* FeSeS (P21/c): DFT (r2SCAN) enthalpy of formation -0.39 eV/atom